water-solvated [RuOF$_4$(HF)] complex, distorted octahedral, triplet by B3LYP-D4/C-PCM with no outer waters => F–H bond length for the most positively charged H 0.945 angstrom, ZPVE 60.9 kJ/mol, CN_Ru 6
water-solvated [VOF$_3$(HF)(H$_2$O)] complex, distorted octahedral structure, 2S + 1 = 1 by B3LYP-D4/C-PCM with no outer waters => F–H bond length for the most positively charged H 0.938 angstrom, ZPVE 120.5 kJ/mol, CN_V 6